Within ωB97X-D3(BJ), gaseous Fe(CO)4(SMe2) (name: tetracarbonyl(dimethyl sulfide)iron) is found to have a ∠(C–Fe–S)_max of 179 °.